Computed values

Si dangling bond (backed by three N) with P in place of the Si near the interface of SiO2 on Si3N4 (model 2), z = 2.3 Å into amorphous Si3N4, with z = 0 at interface 1 by DFT (r2SCAN) (remark: one site in one model; the defect moves or rebonds away from this site; its depth differs with its charge; the same calculation in HSE06 missed its lab check) -> (0/-2) charge transition level above the VBM of amorphous Si3N4 2.47 eV
H interstitial near the amorphous Al2O3/amorphous Si3N4 interface, 3.8 Å from interface 2 in a-Si3N4, bonded to 1 N for q = +1 and to 1 Si for q = -1 by TASK (remark: one site in one model; one charge is only metastable; its rebonding leaves an atom further out short of a bond; the H stays a proton, with its electrons on the stack's own atoms; not converged with the cell's size; its depth differs with its charge; the same calculation in HSE06 missed its lab check) -> (0/-1) charge transition level above the VBM of amorphous Si3N4 -0.02 eV